First-principles data

With DFT-r2SCAN, we obtain for TaNbP in Pnma a DOS at EF of 0.50 per eV per atom.
With DFT-r2SCAN, we obtain for Rh3Ga in Imm2 a DOS at EF of 0.97 per eV per atom.
With DFT-r2SCAN, we obtain for Y5As4S in Immm a DOS at EF of 0.18 per eV per atom.
Calculations on Tl2Ag2F7 in Cmmm with DFT-r2SCAN yield a DOS at EF of 0.11 per eV per atom.
Calculations on LaRh6Ge3Sb in P-6m2 with DFT-r2SCAN yield a DOS at EF of 0.40 per eV per atom.
With DFT-r2SCAN, we obtain for Y5Au4Ga in P4/mmm a DOS at EF of 0.54 per eV per atom.
Calculations on TiTaN in P4/mmm with DFT-r2SCAN yield a DOS at EF of 0.33 per eV per atom.
Calculations on Sr2InZrO6 in P21/c with DFT-r2SCAN yield a DOS at EF of 0.66 per eV per atom.